Within SCAN, the neutral point defect N_P in Al₂NP [R3m] (28-atom cell) is found to have a theoretical widest gap near the Fermi level of 0.306 eV and a theoretical gap between filled and empty levels of 0.306 eV.